compound	space group	case	theory	remark	surface energy [J m-2]
RuIr$_2$Si$_6$	I4/mmm	(100) facet, 7.9 Å film	rVV10	doubtful: it includes the strain energy of another functional's geometry	1.32
Tl3Cl2I	P-6m2	(11-20) surface, 9.2 Å film	PBE	-	0.09
NiAs-type nickel monotelluride	-	(10-10) facet, 13.8 Å film	PBE	-	0.44
SiGe2N4	P21/m	(010) surface, 4.5 Å film	MACE-MPA-0 (machine-learned potential)	-	1.97